Computed values

HfO2 (polar orthorhombic, No. 29) doped with Sc and V on 9.38% and 9.38% of the cation sites respectively (zero stress, single Hf26Sc3V3O64 SQS, single domain, axis 1 ∥ long axis, axis 3 ∥ P (fluorite reference)) was studied in DFT (PBEsol) (remark: not checked against measurements), where its e31 piezoelectric coefficient equals -2.16 C m⁻², its e32 piezoelectric coefficient equals -1.23 C m⁻², its e15 piezoelectric coefficient equals -0.72 C m⁻² and its e24 piezoelectric coefficient equals 0.39 C m⁻².